Computed values

| formula | case | theory | remark | result |
|---|---|---|---|---|
| Si(111) with every top Si atom bearing a single F | etch step (*Si)3Si• + HBr(g) → (*Si)3SiBr + H(g) (the dangling bond taking Br from HBr), cell area 1.15 nm² | r2SCAN+rVV10 | not checked against measurements | adsorption energy E_ads prior to reaction, with negative values for exothermic adsorption -0.27 eV; net reaction energy including product desorption, relative to the separated reactants 0.29 eV; energy of reaction from the isolated reactants to the adsorbed products, without desorption 0.26 eV; desorption energy of the product molecule 0.03 eV |
| step-and-terrace 4H-SiC(000-1) surface, H-covered, with a step height of one bilayer | reaction SiH2(g) + H* → SiH3* (insertion in a surface bond) at a surface Si atom at a step's edge, surface supercell of 2.62 nm² | r2SCAN+rVV10 | not checked against measurements; a structure isn't fully relaxed | E_ads of the unreacted molecule (negative = bound) -1.17 eV; ΔE_rxn from the separated reactants to the product -2.60 eV |
| 2×1-reconstructed clean Ge(001) | reaction GeH4(g) → GeH3* + H* (dissociative adsorption; GeH3 goes to the Sn atom and H to the Ge atom) at neighbouring atoms of two dimers in one row (bare Ge and bare Sn), surface supercell of 2.56 nm² | r2SCAN+rVV10 | not checked against measurements | E_ads of the unreacted molecule (negative = bound) -0.39 eV; ΔE_rxn from the separated reactants to the product -1.14 eV |
| bare (0001) face of low quartz (SiO2) terminated by siloxane groups | reaction H2O → OH* + H* (dissociative adsorption), simulation cell of area 1.44 nm² | HSE06-D3(BJ)//r2SCAN+rVV10 with a ωB97M-V cluster correction | not checked against measurements | binding energy of the reactant to the surface (negative if bound) -0.18 eV |
| m-HfO2(-111), clean surface | ligand transfer O* + TiF4 → O-TiF3* + F*, which hands F to a top Hf atom (originally bonded to 6 O), cell area 1.31 nm² | HSE06-D3(BJ)//r2SCAN+rVV10 | not checked against measurements | adsorption energy E_ads prior to reaction, with negative values for exothermic adsorption -2.98 eV; ΔE from the separated reactants to the product -2.81 eV; ΔE (separated reactants → product, best site) -2.86 eV |
| H-covered Si(001)-2×1, with one Ge atom just under the site | reaction GeH4(g) + H* → GeH3* + H2(g) (exchange with a surface group; the molecule's Ge atom gives one of its own H atoms to the leaving group, and takes the surface's) at a surface Si atom, 2.36 nm² cell | ωB97M-V//r2SCAN+rVV10 | not checked against measurements | E_ads of the unreacted molecule (negative = bound) -0.27 eV; overall reaction energy, from separated reactants to separated products -0.25 eV; energy of reaction from isolated reactants to adsorbed products, before any product desorbs -0.33 eV; desorption energy E_des (gaseous product) 0.08 eV |
| InP(100)-(2×2), ending in P dimers with one H each | etch step *In + *PH2 + HF(g) → *In-F + PH3(g) (HF turning PH2 into PH3; once the site has reacted with 1 HF), cell area 1.39 nm² | rev-vdW-DF2//r2SCAN+rVV10 | not checked against measurements | adsorption energy E_ads prior to reaction, with negative values for exothermic adsorption -0.52 eV; net reaction energy including product desorption, relative to the separated reactants 1.72 eV |
| Ge(110) surface with all other surface sites capped by H | reaction AsH2C(CH3)3(g) → AsHC(CH3)3* + H* (dissociative adsorption) at two bonded surface atoms (bare Ge and bare Ge), surface supercell of 1.36 nm² | HSE06-D3(BJ)//r2SCAN+rVV10 with a ωB97M-V cluster correction | not checked against measurements | E_ads of the unreacted molecule (negative = bound) -1.19 eV; ΔE_rxn from the separated reactants to the product -1.72 eV |
| adsorbate-free amorphous InGaZnO4 | etch step *In + *OH + HF(g) → *In-F + H2O(g) (HF turning OH into H2O, with its F going to In; once the site has reacted with 1 HF), cell area 1.16 nm² | r2SCAN+rVV10 | not checked against measurements; one patch of a glass that a learned potential made | adsorption energy E_ads prior to reaction, with negative values for exothermic adsorption -0.50 eV; net reaction energy including product desorption, relative to the separated reactants -0.04 eV; energy of reaction from the isolated reactants to the adsorbed products, without desorption -0.41 eV; desorption energy of the product molecule 0.37 eV |
| NH2/NH-terminated β-Si3N4(0001) (6.0 NH2/nm², 6.0 NH/nm²) | etch step (*N)2(*NH)SiF + H2S(g) → (*N)2SiF(SH)···*NH2 (H2S adding across the Si-N back bond (to *NH)), in-plane cell area of 1.50 nm² | RPBE//r2SCAN+rVV10 | not checked against measurements | adsorption energy ΔE_ads of the unreacted species (more negative = more strongly bound) 0.01 eV; reaction energy ΔE_r (product relative to isolated reactants) 1.67 eV |
| clean cation-polar (A) GaAs(111)-2×2 surface | reaction CBr4(g) → CBr3* + Br* (dissociative adsorption; CBr3 goes to the As atom and Br to the Ga atom) at two bonded surface atoms (bare Ga and bare As), surface supercell of 1.66 nm² | RPBE//r2SCAN+rVV10 | not checked against measurements | E_ads of the unreacted molecule (negative = bound) 0.29 eV; ΔE_rxn from the separated reactants to the product, at the most favourable site found 0.02 eV |
| adsorbate-free Si(001)-2×1 with one Sn atom on the nearest crystallographically similar top site not bonded to the site | reaction PH3(g) → PH2* + H* (dissociative adsorption) at the two atoms of one dimer (bare Si and bare Si), surface supercell of 2.36 nm² | rev-vdW-DF2//r2SCAN+rVV10 | not checked against measurements; the adsorbed state is at another site | E_ads of the unreacted molecule (negative = bound) -1.24 eV |
| InF3(01-12) | ligand transfer F* + AlCl(CH3)2 → Cl* + AlF(CH3)2, which hands Cl to a top In atom (originally bonded to 6 F), 1.17 nm² cell | RPBE//r2SCAN+rVV10 | not checked against measurements | adsorption energy E_ads prior to reaction, with negative values for exothermic adsorption -1.18 eV; ΔE_r between separated reactants and separated products, surface in its lowest-lying structure found -0.42 eV |
| clean anatase TiO2(101) | etch step CF4(g) → CF3 (on 1 O) + F (on 1 Ti) (CF4 breaking its C-F bond), cell area 1.16 nm² | HSE06-D3(BJ)//r2SCAN+rVV10 | not checked against measurements | adsorption energy E_ads prior to reaction, with negative values for exothermic adsorption -0.22 eV; ΔE from the separated reactants to the product -1.20 eV |
| otherwise H-covered Si(001)-2×1 | reaction B2H6(g) → BH3* + BH3(g) (dissociative adsorption; one BH3 stays on the Ga atom) at the two atoms of one dimer (bare Si and bare Ga), 2.36 nm² cell | HSE06-D3(BJ)//r2SCAN+rVV10 | not checked against measurements | E_ads of the unreacted molecule (negative = bound) -0.43 eV; overall reaction energy, from separated reactants to separated products 0.44 eV |
| clean AlN(10-10) surface | etch step Cl2(g) → Cl (on 1 Al and 1 N) + Cl (on 1 Al) (Cl2 breaking its Cl-Cl bond), cell area 0.93 nm² | r2SCAN+rVV10 | not checked against measurements | adsorption energy E_ads prior to reaction, with negative values for exothermic adsorption -1.28 eV; ΔE from the separated reactants to the product -3.23 eV |